Calculated properties

formula & symmetry & system & method & remark & result \\
\hline
bare TiN (100) substrate & - & surface Ti atom (bonded to 5 N, and to C of the adsorbate; level with the adsorbate-free surface's top heavy atom; one of 2 alike) beside intact adsorbed thiophene, at a coverage of 0.86/nm² & RPBE ΔSCF on r2SCAN+rVV10 geometries & its lab check passed, but had no case like this; its calibration, in a metal, may not carry over & Fermi-referenced Ti 2p3/2 XPS binding energy calibrated to a single measured peak 454.96 eV \\
RuAl & Pm$\bar{3}$m, No. 221 & Fe substituting for Ru at the (112) antiphase boundary, fault vector 1/2[11$\bar{1}$], slid laterally off the ideal configuration & r2SCAN & - & local magnetic moment on Fe in the site adjacent to the fault plane 2.81 μ_B; magnetic moment of the iron atom at a site remote from the fault plane 2.78 μ_B \\
amorphous SiO$_2$ film surface with an areal OH density of 4.1/nm² & - & reaction [C5H13O2Si]* + Mo(CO)6 → [C5H13O2Si]Mo(CO)5* + CO at a full inhibitor layer of trimethoxy(propyl)silane (bound by Si(nPr)(OMe)3 + H* → SiC5H13O2* + CH4O; 2.8 per nm²), less one molecule per cell,, 10 Pa gas pressure, 1.45 nm² cell & transition-state theory on ωB97M-V//r2SCAN+rVV10 & not checked against measurements; one patch of a glass that a learned potential made; the slab has a lower form; with estimated vibrations & lg(r$_{net}$ / s⁻¹) per site, competing pathways excluded, T = 150 °C -11.3; lg(r$_{net}$ / s⁻¹) per site, competing pathways excluded, T = 250 °C -9.3; lg(r$_{net}$ / s⁻¹) per site, competing pathways excluded, T = 350 °C -8.0 \\
the reaction CH3NC(CH3)NCH2* → CH3CNCH3* + CH2N* on Al/Sc-terminated Al3Sc(111) & - & - & harmonic transition-state theory on rev-vdW-DF2 & this method missed its lab check on barriers & base-10 logarithm of the forward reaction rate constant in s⁻¹ at 200 °C 4.0; base-10 logarithm of the forward reaction rate constant in s⁻¹ at 300 °C 5.4; base-10 logarithm of the forward reaction rate constant in s⁻¹ at 400 °C 6.4; base-10 logarithm of the per-site reverse rate constant in s⁻¹ at 300 °C and unit coverages 3.3; log10 of the probability of reaction per surface impingement from the gas at 300 °C 0.0 \\
HCN_ads → CH_ads + N_ads on silicon-terminated TaSi$_2$(10$\bar{1}$2) & - & - & r2SCAN+rVV10//rev-vdW-DF2 & not checked against measurements; the surface itself rearranges & energy change of the surface reaction, each species adsorbed on its own -1.03 eV \\
cluster of 4 Ag atoms on Co(0001) & - & unreacted with the surface & RPBE & the same calculation in r2SCAN+rVV10 missed its lab check & energy of the heaped or upright form less the flat-lying form 0.44 eV \\
monoclinic Ga$_2$O$_3$ & - & arsenic dopant on a gallium site, 1×10²⁰ defects per cm³ on octahedral gallium sites, each of charge +2, ignoring scattering by free electrons and holes & PBEsol (partly with r2SCAN force constants) + T-matrix and Boltzmann transport & the same calculation in r2SCAN missed its lab check on dopants that give free carriers; the defect's scattering is probably a little low; the longest shear waves are probably too slow & average phonon-defect scattering rate at 1 THz 0.13 ns⁻¹ \\
the gas-phase dissociative ionization e⁻ + RuCl(CO)4 → Ru(CO)4⁺ + Cl + 2 e⁻ & - & - & ωB97M-V//ωB97X-D3(BJ) & not checked against measurements & thermochemical threshold E$_{th}$(0 K) 10.08 eV \\
zinc blende Si$_{0.5}$Ge$_{0.5}$ & F$\bar{4}$3m, No. 216 & defect pair of a vacancy on the silicon sublattice and a phosphorus dopant on a germanium site, an ordered alloy, charge 0, spin 1/2, about Cs symmetry, nucleus: Ge with 4 Si at 2.40 to 2.41 Å, 3.99 Å from the atom with the most spin, mean of 2 alike & HSE06 & the isotropic part lacks core polarization & ⁷³Ge hyperfine principal value A$_1$ (ordered by increasing magnitude) -8.60 MHz; ⁷³Ge principal hyperfine coupling constant of intermediate magnitude -8.96 MHz; germanium-73 hyperfine interaction along the principal axis of strongest coupling -15.6 MHz \\
the gas-phase dissociative electron attachment e⁻ + GeHCl → GeH⁻ + Cl & - & - & ωB97M-V//ωB97X-D3(BJ) & not checked against measurements & thermochemical threshold E$_{th}$(0 K) 2.97 eV \\
the gas-phase dissociation CF3COMe → CF3 + CH3CO & - & parent molecule: 1,1,1-trifluoroacetone & B2GP-PLYP-D3(BJ)//ωB97X-D3(BJ) & not checked against measurements & bond dissociation energy at 0 K 3.47 eV \\
MoS$_2$ monolayer & - & one impact of a neutral 15 eV Ar atom, incident along the normal, aimed at a point 0.1 Å from the highest Mo atom, on a line that passes 1.77 Å from S at the top and 1.80 Å from S at the top, slab at 0 K, depths below the host's highest atom, negative above it & r2SCAN molecular dynamics & one trajectory, not a mean & shortest projectile–atom distance in the 1.3 fs snapshot 3.73 angstrom; shortest projectile–atom distance in the 8.9 fs snapshot 3.18 angstrom; shortest projectile–atom distance in the 16.7 fs snapshot 2.67 angstrom; shortest projectile–atom distance in the 25.1 fs snapshot 2.28 angstrom; shortest projectile–atom distance in the 31.5 fs snapshot 2.16 angstrom; shortest projectile–atom distance in the 43.4 fs snapshot 2.28 angstrom \\
RhSi thermal ALD with sequential Rh(CH$_2$CHCH$_2$)$_3$, SiHCl$_3$ and H$_2$ pulses on Si-terminated RhSi(011) (MnP-type cell with b < a < c) & - & doses: 10 Pa for 2 s then 100 Pa for 10 s then 100 Pa for 10 s, with 5 s purges & a mean-field microkinetic model on optB88-vdW//rev-vdW-DF2 (worse than guessing on published processes) & this model missed its lab check; growth from the precursor alone may be false; the precursor already loosens a ligand as it lands; the model has no sink for the precursor's carbon, so any that stays limits growth; self-limited growth, off the film's composition & net number of Rh atoms deposited per unit area per cycle at 100 °C 2.5 atoms/nm²; net number of Si atoms deposited per unit area per cycle at 100 °C 0.00 atoms/nm²; net number of Rh atoms deposited per unit area per cycle at 200 °C 3.4 atoms/nm²; net number of Si atoms deposited per unit area per cycle at 200 °C 0.12 atoms/nm²; net number of Rh atoms deposited per unit area per cycle at 300 °C 3.4 atoms/nm²; net number of Si atoms deposited per unit area per cycle at 300 °C 0.92 atoms/nm² \\
cubic AlP & - & antimony dopant on a phosphorus site & r2SCAN & - & Bader charge on Sb for defect charge state q = +1 -1.70 e; Bader charge on Sb for defect charge state q = 0 -1.97 e \\
reaction Si2H6* → 2 SiH3* on Si-terminated C54-TiSi2(111) precovered with 4.4 CH3CH(CH3)O per nm² & - & 1.36 nm² surface supercell & rev-vdW-DF2 & this method missed its lab check on clean surfaces' barriers; the layer has a lower arrangement that the search missed; the surface itself rearranges; counts from the reactant's rearranged layer; the top may be too high, as its layer is in a higher form than the reactant's; the search may have missed a lower arrangement of the layer; only an estimate, as no saddle converged & transition-state energy referenced to the vapour-phase reactant 1.06 eV \\
hexagonal WS$_2$ (2H, P63/mmc) with 6.25% As occupancy of the S site (2.3×10²¹ As atoms/cm³) & - & layered crystal in bulk form, neutral dopant superlattice, r2SCAN+rVV10 cell parameters of the undoped host, SOC excluded & LAK on r2SCAN+rVV10 geometries & the same calculation in HSE06 missed its lab check & optical effective mass m*$_{opt}$ (undoped host, rigid bands, same hole concentration) 0.848 m0; unscreened ħω_p (undoped host, rigid bands, same hole concentration) 1.93 eV \\